Simulation summary

1. Sb4Se5S, isolated sheet: HSEsol (remark: doubtful: it includes the strain energy of another functional's geometry) mixing energy relative to isostructural Sb2S3 and Sb2Se3 sheets -3.070 meV atom⁻¹